Calculated properties

Compound & Case & Theory & Remark & Result \\
\hline
gaseous HNSi & name: iminosilylene & binary-encounter-Bethe (BEB) theory on Hartree-Fock orbitals with an ωB97M-V threshold & not checked against measurements & total electron-impact ionization cross section Q_ion(12 eV) 0.478 Å²; total electron-impact ionization cross section Q_ion(15 eV) 1.58 Å²; total electron-impact ionization cross section Q_ion(20 eV) 3.01 Å²; total electron-impact ionization cross section Q_ion(30 eV) 4.72 Å²; total electron-impact ionization cross section Q_ion(50 eV) 5.85 Å²; total electron-impact ionization cross section Q_ion(70 eV) 5.93 Å² \\
freestanding (010)-oriented HfO2 thin film 6 cation layers thick, cut from the ferroelectric orthorhombic Pca2_1 phase & polar c axis, bare surfaces & PBEsol on r2SCAN+rVV10 geometries & not checked against measurements & surface energy σ (mean of both faces) 1.92 J m-2; total energy relative to the bulk m-phase (P21/c) 584.5 meV per cation; bulk energy difference ΔE, parent phase minus monoclinic (P21/c) phase 60.0 meV per cation; magnitude of the vacuum-level offset between the two faces 0.00 eV \\